First-principles data

reaction cyclo[C(CH2CH3)CHCH(O)CHCHCH]* → PhEt* + O* on Mo(111), PhEt: ethylbenzene by rev-vdW-DF2 -> d(C–O) at the transition state for the bond being cleaved 1.65 Å, rigid-slab imaginary frequency at the first-order saddle point, given as a positive number 194 cm-1, q_ads(TS), net Bader charge -1.72 e, ΔZPE‡ (forward) 0.00 eV
CHCHCCHO* dissociation to CHCHCCH* + O* at the (111) surface of copper by rev-vdW-DF2 -> d(C–O) at the transition state for the bond being cleaved 2.11 Å, rigid-slab imaginary frequency at the first-order saddle point, given as a positive number 241 cm-1, q_ads(TS), net Bader charge -1.42 e, ΔZPE‡ (forward) -0.09 eV
scission of surface-bound COH into surface-bound OH and a carbon adatom on Ru(101̄5) by rev-vdW-DF2 -> d(C–O) at the transition state for the bond being cleaved 1.79 Å, rigid-slab imaginary frequency at the first-order saddle point, given as a positive number 357 cm-1, q_ads(TS), net Bader charge -0.82 e, ΔZPE‡ (forward) -0.03 eV
HCO* dissociation to CH* + O* at the (111) surface of rhodium by rev-vdW-DF2 -> d(C–O) at the transition state for the bond being cleaved 1.81 Å, rigid-slab imaginary frequency at the first-order saddle point, given as a positive number 553 cm-1, q_ads(TS), net Bader charge -0.74 e, ΔZPE‡ (forward) -0.05 eV
dissociation of adsorbed CO₂ into adsorbed CO and O on C-precovered Ir(111) (3.9 C atoms per nm²), surface cell area 1.03 nm² by rev-vdW-DF2 (remark: the search may have missed a lower arrangement of the layer) -> d(C–O) at the transition state for the bond being cleaved 1.85 Å, rigid-slab imaginary frequency at the first-order saddle point, given as a positive number 343 cm-1, q_ads(TS), net Bader charge -0.69 e, ΔZPE‡ (forward) -0.05 eV